Q: What does LAK on r2SCAN geometries give for a Zn atom (bonded to 4 O; 3.42 Å from the defect) at an O vacancy (charge +2; the missing O was bonded to 2 Ga and 1 Zn; nearest metals Ga at 2.3 Å, Ga at 2.8 Å, Zn at 3.4 Å and In at 4.0 Å) in amorphous InGaZnO4 of low density (5.24 g/cm³) (remark: such values missed their lab check; a learned potential made the glass)?
A: The ⁶⁷Zn quadrupole coupling constant (C_Q) is 24.7 MHz.